{"compound": "Al₃In₃Sb₂PAs₃", "space_group": "P31m, No. 157", "method": "PBEsol", "enthalpy of formation [eV per atom]": -0.23}